Simulation summary

transition-state theory on HSE06-D3(BJ)//r2SCAN+rVV10 with a CCSD(T) cluster correction run on H-covered Si(001)-2×1, reaction SnCl2(g) + H* → SnHCl2* (insertion in a surface bond) at a surface Si atom, 2.36 nm² cell (remark: not checked against measurements) finished: log10 of the barrier-crossing rate in s⁻¹ per vacant site from the gas phase at 400 °C and 1 Torr = -5.8, log10 of the barrier-crossing rate in s⁻¹ per vacant site from the gas phase at 600 °C and 1 Torr = -4.0, log10 of the barrier-crossing rate in s⁻¹ per vacant site from the gas phase at 800 °C and 1 Torr = -2.9, log10 of the barrier-crossing rate in s⁻¹ per vacant site from the gas phase at 1000 °C and 1 Torr = -2.1, log10 of the rate constant (s⁻¹) for reaction from the adsorbed state at 400 °C = 1.1, log10 of the rate constant (s⁻¹) for reaction from the adsorbed state at 600 °C = 3.8